Task: estimate the HSE06 ΔSCF on r²SCAN+rVV10 geometries result for a surface O atom (bonded to H and 2 Hf, and to Sn of the adsorbate; 0.3 Å above the adsorbate-free surface's top heavy atom) beside reacted Sn(NMe2)4 (turned into C8H25N4Sn (with H from the slab, on Hf and O)) on hydroxylated m-HfO2(001) at a bridging OH coverage of 7.6 nm⁻² (θ = 0.95 nm⁻²) (remark: its lab check passed, but had no case like this; other products may be lower).
Answer: O 1s core-level binding energy (CLBE, from the surface's pre-adsorption vacuum level, aligned to one measured peak) 536.65 eV and O 1s core-level shift with respect to the substrate line 1.34 eV

Q: What does PBEsol on r²SCAN geometries give for Ga diffusion via vacancies in titanium silicon carbide (Ti3SiC2) [P6_3/mmc] (substitutional on the Si site, paired with V_Si) (remark: the same calculation in r2SCAN missed its lab check)?
A: The activation energy of diffusion at a fixed vacancy concentration is 0.91 eV.